Calculated properties

Formula  Symmetry  System  Method  Remark  Result
wurtzite AlN  -  vanadium-on-Al substitution, charge +1, spin 1/2, about Cs symmetry, nucleus: V with 4 N at 1.87 to 1.91 Å, part of the defect and with the most spin  DD-PBE0 on HSE06 geometries  transition-metal guests' couplings missed their lab check; sensitive to the k-mesh; the orbital term is left out, and may be large  isotropic hyperfine constant a_iso of vanadium-51 -85.9 MHz; ⁵¹V anisotropic hyperfine coupling constant b (A∥ = A_iso + 2b) -102 MHz
amorphous SiO₂ with a surface OH density of 4.1 nm⁻²  -  band of the bend of OH bonded to Si (the higher in wavenumber of 2 such; one mode per cell) at the reacting site before the step O-H* + HfCl4 → O-HfCl3* + HCl, computational cell 1.5 nm² in area  r2SCAN+rVV10  not checked against measurements; one small patch, and a learned potential made the glass  IR intensity per cell with the field normal to the surface 8.4 km/mol
gaseous BPhCl2  -  name: dichloro(phenyl)borane  G0W0@ωB97X-D3(BJ)//ωB97X-D3(BJ)  -  negative of the energy of occupied level 1 relative to vacuum, counted from the highest, degenerate levels grouped 9.6 eV; negative of the energy of occupied level 2 relative to vacuum, counted from the highest, degenerate levels grouped 11.5 eV; negative of the energy of occupied level 3 relative to vacuum, counted from the highest, degenerate levels grouped 11.6 eV; negative of the energy of occupied level 4 relative to vacuum, counted from the highest, degenerate levels grouped 11.9 eV; negative of the energy of occupied level 5 relative to vacuum, counted from the highest, degenerate levels grouped 12.6 eV; negative of the energy of occupied level 6 relative to vacuum, counted from the highest, degenerate levels grouped 12.8 eV
amorphous InGaZnO₄ with a surface OH density of 6.9 nm⁻²  -  band of the C-C stretch of CH3 bonded to C (mixed with the O-C stretch of CH bonded to two C and O; the lower in wavenumber of 2 such; one mode per cell) at the reacting site after the step O-AlMe(OiPr)* + H2O → O-Al(OH)(OiPr)* + CH4 (earlier: AlMe2(OiPr) monomer binds at O-H and loses Me as CH4), computational cell 1.2 nm² in area  DFT-PBEsol  not checked against measurements; one small patch, and a learned potential made the glass; the product may have lower forms  IR intensity per cell with the field normal to the surface 7.5 km/mol
single adsorbed bismuth atom on the uncovered (100) facet of c-TaN in its distorted geometry  -  -  rev-vdW-DF2  a soft, vacancy-free slab, unlike the real crystal  shortest adatom–N bond length at the global-minimum site 2.46 Å; had at the global-minimum site (zero at the clean surface's outermost atom) 1.93 Å; QTAIM (Bader) charge at the minimum-energy site -0.19 e; magnitude of the Hirshfeld atomic spin population N↑ − N↓ of the adatom at the minimum-energy site 0.00 μ_B
amorphous In-Ga-Zn oxide (In:Ga:Zn = 1:4:1)  -  H atom (of a hydroxyl; nearest O at 0.983 and 1.88 Å; its O has Ga at 1.91 Å (which has 4 O), Ga at 1.93 Å (5 O)) at interstitial H (charge +1; as a hydroxyl; nearest metals Ga at 2.4 Å, Ga at 2.4 Å, Ga at 2.8 Å, Zn at 2.9 Å and Ga at 3.0 Å)  HSE06 on r2SCAN geometries  such values missed their lab check, which had only other elements; a learned potential made the glass  ²H quadrupole coupling C_Q (eQV_zz/h) 0.240 MHz; EFG asymmetry parameter η 0.08
additional H atom in a-W₃₆Si₁₄N₅₀  -  in one cell, at the most stable site, with nearby atoms N 1.03, Si 2.23, W 2.63 Å away  DFT-r2SCAN  a learned potential made the glass  Bader charge on H 0.45 e; approximate partial volume of H 1.0 Å^3; max. displacement u_max of the host atoms (reached by N) 0.26 Å
HfZrO4  Pc  La on Zr's site, net spin 1 μB at charge 0 and 0 μB at charge -1  DD-r2SCAN  the same atoms are lower as another defect; the host also self-traps holes; such values missed their lab check  vertical optical transition energy for hole ionization at q = 0 2.72 eV